Computed values

formula; symmetry; case; method; remark; result
CuAl intermetallic; C2/m; Ni_Al, the 4i Al site whose nearest neighbor is Cu at 2.50 Å, cell with β = 125°; PBEsol + defect scattering theory; not checked against measurements; direction-averaged residual resistivity per atomic percent in the dilute limit 7.93 μΩ cm per at.%
β-Si3N4(0001) with 6.0 F and 6.0 NH per nm²; -; "etch step (*N)2SiF2 + HF(g) → (*N)SiF3 + *NH (HF breaking the Si-N back bond; once the site has reacted with 1 HF; the site also has a dative bond to *NH2), 1.50 nm² cell"; rev-vdW-DF2//r2SCAN+rVV10; "r2SCAN+rVV10 missed its lab check on barriers; a lower adsorbed state, with the proton already passed, may exist"; activation energy Ea with respect to the adsorbed reactant state 0.94 eV
adsorbate-free monoclinic HfO2(-111) surface; -; ordered monolayer of the phosphonic acid C10H6F17O3P (R-PO(OH)2 → RPO3H* + H*, R = 1H,1H,2H,2H-perfluorodecyl, H* on a surface anion), 2.29 molecules per nm², 1 per cell; rev-vdW-DF2; "this kind of calculation missed its lab check; protons moved, so the layer isn't quite the equation's product"; coating thickness t (highest atom of the surface before coating to highest atom of the monolayer, H ignored) 10.4 angstrom
fcc Cu(100) with one surface Cu vacancy per cell; -; 102 Å² surface cell; PBEsol + Boltzmann transport; the same calculation in r2SCAN missed its lab check; "surface diffuseness 1 − p (0 = fully specular) 0.165; slope of film resistivity versus inverse thickness per surface, thick-film limit 1.89 μΩ cm nm; diffuse scattering cross-section per defect, σ_diff 16.3 Å²; defect-induced increase in the resistivity-thickness product, scaled to a defect density of 1 nm⁻² 1.86 μΩ cm nm"
adsorbed Ag 5-mer on O-modified Ru(0001) (2×2 adlayer, θ = 1/4, hcp threefold sites); -; unreacted with the surface; r2SCAN+rVV10; "this method missed its lab check; a larger cell may hold a lower, longer shape; the slab's magnetism may be an artefact"; energy of the heaped or upright form less the flat-lying form 0.42 eV
gas-phase oxidative addition MoCp2 + CH3OH → MoH(CH3O)Cp2; -; -; ωB97X-D3(BJ); -; "ΔS‡(298 K, 1 bar) relative to separated reactants on the singlet surface -191.2 J/(mol K); ΔE_ZPE (singlet TS minus separated reactants) 0.5 kJ/mol"
SiH4 adsorbed on α-cristobalite SiO2(101) with 4.9 single silanols per nm²; -; coverage 0.61 per nm², intact; r2SCAN+rVV10; -; "substrate deformation energy E_def,sub 0.00 eV; distortion energy of the adsorbate, E_dist,ads 0.00 eV; adsorbate-surface interaction energy E_int at the adsorbed geometry -0.22 eV; ΔEc,nl on adsorption (nonlocal dispersion term) -0.13 eV; ΔZPE of adsorption 0.04 eV; harmonic wavenumber of the highest-frequency adsorbate mode 2239 1/cm"
surface reaction SiI3N(C(CH3)(NCH(CH3)2))(CH(CH3)2)(ads) → iPr-amd(ads) + SiI3(ads) on the Ni/Si termination of NiSi(111); -; iPr-amd: N,N'-diisopropylacetamidinate; optB88-vdW//rev-vdW-DF2; "the same calculation in rev-vdW-DF2 missed its lab check; only an estimate, as no saddle converged; the top lies below the separated reactants or products"; ETS − E(gas-phase reactant) -0.97 eV
low-density amorphous InGaZnO4 (4.75 g/cm³); -; "Zn atom (bonded to 4 O; 3.32 Å from the defect) at an O vacancy (charge +2; the missing O was bonded to 2 In and 2 Zn; nearest metals Zn at 1.9 Å, Zn at 2.3 Å, In at 2.3 Å, In at 3.0 Å and Zn at 3.3 Å)"; HSE06 on r2SCAN geometries; "such values missed their lab check; a learned potential made the glass; the structure isn't a minimum in HSE06; includes a lasting rearrangement of the glass"; zinc-67 quadrupolar coupling C_Q 47.9 MHz
the gas-phase reaction NbF4(NEtMe) → NbF4 + NEtMe; -; -; a collision-limit estimate on r2SCAN-D4//PBE0-D3(BJ); not checked against measurements; "log10(k∞,max/s⁻¹) at 200 °C -13.2; log10(k∞,max/s⁻¹) at 300 °C -7.5; log10(k∞,max/s⁻¹) at 400 °C -3.5"
diamond cubic Si; -; Co_Si, charge -2, spin 3/2, about Td symmetry; r2SCAN on HSE06 geometries; sensitive to the k-mesh; "net spin magnetization summed over all Co sites 1.99 electrons; net spin magnetization summed over all Si sites 1.01 electrons"
H interstitial near the nitrided SiO2/4H-SiC interface on the polar (0001) and (000-1) faces; -; 4.9 Å into the 4H-SiC from interface 1, the Si face, (0001), of 4H-SiC against nitrided SiO2, bonded to 1 C + 1 Si at charge +1, bonded to 2 Si at charge -1; hybrid DFT (HSE06); "one site in one model; a metastable level; its depth differs with its charge; this method missed its lab check; includes rebonding"; "vertical 0-to--1 level measured from the valence band maximum of 4H-SiC 1.96 eV; reorganisation energy released in charge state -1 after vertical charge transition from 0 0.78 eV; vertical -1-to-0 level measured from the valence band maximum of 4H-SiC 0.52 eV; reorganisation energy released in charge state 0 after vertical charge transition from -1 0.66 eV; offset ΔQ of the potential energy minima in the configuration coordinate diagram, 0/-1 4.1 amu^½ Å"
bare W(110); -; "surface W atom (bonded to 10 W, and to 2 F of the adsorbate; 0.1 Å above the adsorbate-free surface's top heavy atom) beside reacted ClF3 (split into Cl (on W) and 3 × F (on W)), coverage 0.88 per nm²"; PBEsol ΔSCF on r2SCAN+rVV10 geometries; "its lab check passed, but had no case like this; other products may be lower"; "W 4f7/2 core-level binding energy (CLBE, Fermi-level reference, aligned to one measured peak) 31.51 eV; binding energy offset of the tungsten 4f7/2 photoemission peak from the substrate's own peak 0.12 eV"
Ge(100)-(2×1), with one H on each dimer atom; -; band of the symmetric C-H stretch of CH3 bonded to N (6 modes per cell) at the reacting site after the step Ge-H* + Hf(NMe2)4 → Ge-Hf(NMe2)3* + HNMe2, 1.3 nm² cell; DFT-PBEsol; the product may have lower forms; mean harmonic wavenumber weighted by IR intensity 2868 1/cm
barium zirconium oxide (Ba4Zr3O10); I4/mmm; -; DD-PBE0 on r2SCAN+rVV10 geometries; -; calculated bandgap energy 5.10 eV
TS2 (aqueous Ga–P cleavage by OH⁻, Ga(OH)2(H2O)-PH2 cluster model of GaP); -; "6 further explicit waters, etchant at 1 mol/L, hydrolysis; at this point: H transfer"; B3LYP-D4/C-PCM; -; "Ga–P distance to the leaving group 4.135 angstrom; imaginary frequency magnitude 990 1/cm"
gaseous RuHI2; -; -; ωB97M-V//PBE0-D3(BJ); -; spin multiplicity of the lowest-energy spin state 4
SiCl3N(C(CH3)(NCH(CH3)2))(CH(CH3)2)* → iPr-amd* + SiCl3* on the Si-terminated NiSi2(111) surface; -; iPr-amd: N,N'-diisopropylacetamidinate; r2SCAN+rVV10//rev-vdW-DF2; "the same calculation in rev-vdW-DF2 missed its lab check; a lower, chelated state may have been missed; the saddle is mainly another motion than the bond's breaking"; energy barrier for the surface reaction from the adsorbed initial state 0.76 eV
Mo(110), with half a layer of O in threefold hollows (2×1); -; "C atom (in C3H9Si; bonded to 3 H and Si; one of 3 alike) of reacted SiMe3Cl (split into C3H9Si (on O) and Cl (on Mo)), coverage 0.89 per nm²"; r2SCAN ΔSCF on r2SCAN+rVV10 geometries; "its lab check passed, but had no case like this; other products may be lower"; C 1s core-level binding energy (CLBE, Fermi-level reference, aligned to one measured peak) 284.02 eV
isolated system of one neutral aluminum atom and one neutral technetium atom; -; lowest electronic state found, head-on collision, by centre-of-mass energy; scalar-relativistic r2SCAN; not checked against measurements; "internuclear separation at closest approach for E = 300 eV 0.746 angstrom; internuclear separation at closest approach for E = 1000 eV 0.513 angstrom; internuclear separation at closest approach for E = 3000 eV 0.342 angstrom"
the gas-phase reaction AlMe2(tBu) → AlHMe2 + Me2C=CH2; -; -; transition-state theory on ωB97M(2)//PBE0-D3(BJ); not checked against measurements; "log10[k∞(200 °C)/s⁻¹] -3.0; log10[k∞(300 °C)/s⁻¹] -0.3; log10[k∞(400 °C)/s⁻¹] 1.6"
molecular O2 trapped interstitially in an amorphous In/Ga/Zn oxide, In:Ga:Zn = 2:3:1; -; at a site beside a void where it rests at charge 0 as a triplet O2 molecule, with O bonded to In at 2.56 Å, and O bonded to no metal; HSE06 (relaxed in HSE06); "a learned potential made the glass; not checked against measurements, and a related check on crystals missed; one site in one model"; effective correlation energy U -0.23 eV
the 180° domain wall on (10-10) in R3c LiTaO3; -; the X wall, at -2% biaxial strain across the polar axis; r2SCAN+rVV10; not checked against measurements; "difference in polarization between the domains on either side of the wall 132.2 μC cm⁻²; wall-normal expansion 1 pm; largest Bloch-like polar displacement in the wall 0.000 Å"
an isolated pair of neutral Ar and K atoms; -; lowest electronic state found, relative to the separate atoms; scalar-relativistic Hartree-Fock; not checked against measurements; "E_int at R = 1.6 Å 16.66 eV; E_int at R = 1.8 Å 8.782 eV; E_int at R = 2 Å 4.531 eV; E_int at R = 2.2 Å 2.325 eV; E_int at R = 2.4 Å 1.211 eV; E_int at R = 2.6 Å 0.657 eV"
tetragonal P4mm PbZr0.5Ti0.5O3(001) ferroelectric capacitor with Ag(001) electrodes under short-circuit boundary conditions; -; 17 cation planes thick, ending in (Zr,Ti)O2, ordered alloy, fcc Ag strained to fit the film, abrupt single-domain model; PBEsol with a finer k-mesh on r2SCAN+rVV10 geometries; "the same calculation in r2SCAN+rVV10 missed its lab check; sensitive to the k-mesh; a band edge is near the Fermi level in r2SCAN+rVV10, so carriers may spill into the film; includes any change in the interface's bonding"; electron barrier with polarization pointing away from the electrode minus that with it pointing toward the electrode 1.44 eV
tBuOH adsorbed on bare anatase TiO2(101); -; coverage 0.86 per nm², intact; ωB97M-V//r2SCAN+rVV10; -; electronic adsorption energy ΔE_ads, exothermic negative -1.32 eV
interstitial hydrogen near the interface of SiO2 with Si0.75Ge0.25(001) pseudomorphically strained to Si; -; 0.9 Å into the Si0.75Ge0.25 from interface 2, bonded to 2 Si at charge +1, bonded to 1 Si at charge -1; DFT (r2SCAN); "one site in one model; shallow levels aren't counted"; "preferred charge state in the p-type limit (Fermi level at the Si0.75Ge0.25 VBM) 1 e; favored charge state under n-type-limit conditions, EF = EC of Si0.75Ge0.25 -1 e"
gas-phase dissociative electron attachment e⁻ + GaMe(NH2)2 → Ga(NH2)2⁻ + CH3; -; -; ωB97M-V//ωB97X-D3(BJ); not checked against measurements; minimum energy thermochemically required for the reaction at 0 K 1.91 eV
Si(nPr)Cl3 adsorbed on Si0.5Ge0.5(100)-(2×1), with one H on each dimer atom; -; coverage 0.82 per nm², intact; r2SCAN+rVV10; one random arrangement of the alloy; "substrate deformation energy E_def,sub 0.01 eV; distortion energy of the adsorbate, E_dist,ads 0.00 eV; adsorbate-surface interaction energy E_int at the adsorbed geometry -0.42 eV; ΔEc,nl on adsorption (nonlocal dispersion term) -0.35 eV"
[CeO(H2O)6]²⁺ in aqueous solution; -; pentagonal bipyramidal, singlet; B3LYP-D4/C-PCM with 12 explicit outer waters; -; "average Ce–O distance to the oxo ligands 1.838 angstrom; average Ce–OH₂ bond length 2.558 angstrom; average number of hydrogen bonds donated to outer-sphere water molecules 11; mean number of H-bonds accepted by the solute from the outer waters 2"
gas-phase dissociative electron attachment e⁻ + TiCpF2 → TiF2⁻ + Cp; -; -; r2SCAN-D4//ωB97X-D3(BJ); not checked against measurements; minimum energy thermochemically required for the reaction at 0 K 3.28 eV
thermal ALD of RuAl on Al-terminated RuAl(100) from RuH2(PF3)4, then AlH(CH3)2; -; doses: 10 Pa for 2 s then 100 Pa for 10 s, with 5 s purges; a mean-field microkinetic model on optB88-vdW//rev-vdW-DF2 (worse than guessing on published processes); "this model missed its lab check; growth from the precursor alone may be false; no growth of RuAl, with solid RuP2 favoured; that may be false, as this functional puts deposition too far uphill"; "net GPC (Al, 100 °C) 0.00 atoms/nm²; net GPC (Ru, 100 °C) 0.00 atoms/nm²"